Compound & Symmetry & System & Theory & Remark & Result \\
\hline
antiferrodistortive strontium titanium oxide & - & V$_{\mathrm{Ti}}$, net spin 0 μB at charge -2 and 1 μB at charge -3, in a metastable form at charge -2 & r2SCAN & one charge is never the lowest (negative U); one vibration describes it poorly; depends on the cell's size; may include a distortion of the host itself; such values missed their lab check & effective vibrational energy ħΩ of the charge -2 state along the -2/-3 configuration coordinate 51 meV; effective vibrational energy ħΩ of the charge -3 state along the -2/-3 configuration coordinate 23 meV \\
HZO & Pc & Ti$_{\mathrm{Hf}}$, net spin 2 μB at charge +2 and 1 μB at charge +1 & HSE06 & the same atoms are lower as another defect; such values missed their lab check & effective vibrational energy ħΩ of the charge +2 state along the +2/+1 configuration coordinate 32 meV; relaxation energy in charge state +1, from the equilibrium geometry of charge state +2 1.30 eV; dimensionless Huang–Rhys coupling constant S for the defect relaxing in charge state +1 from its charge +2 geometry 34; effective vibrational energy ħΩ of the charge +1 state along the +2/+1 configuration coordinate 34 meV; emission bandwidth at 0 K for electron capture by a center of charge +2 0.56 eV \\
wurtzite GaN & P63mc & Li on Ga's site next to Zn on Ga's site, net spin 2 μB at charge +1 and 1 μB at charge 0 & HSE06 & such values missed their lab check & effective vibrational energy ħΩ of the charge +1 state along the +1/0 configuration coordinate 38 meV; relaxation energy in charge state 0, from the equilibrium geometry of charge state +1 1.02 eV; dimensionless Huang–Rhys coupling constant S for the defect relaxing in charge state 0 from its charge +1 geometry 22; effective vibrational energy ħΩ of the charge 0 state along the +1/0 configuration coordinate 43 meV; emission bandwidth at 0 K for electron capture by a center of charge +1 0.51 eV \\
monoclinic zirconium oxide & - & Sr$_{\mathrm{Zr}}$, net spin 2 μB at charge +2 and 1 μB at charge +1, in a metastable form at charge +1 & HISS & the same atoms are lower as another defect; such values missed their lab check & effective vibrational energy ħΩ of the charge +2 state along the +2/+1 configuration coordinate 34 meV; relaxation energy in charge state +1, from the equilibrium geometry of charge state +2 1.50 eV; dimensionless Huang–Rhys coupling constant S for the defect relaxing in charge state +1 from its charge +2 geometry 37; effective vibrational energy ħΩ of the charge +1 state along the +2/+1 configuration coordinate 37 meV; emission bandwidth at 0 K for electron capture by a center of charge +2 0.60 eV \\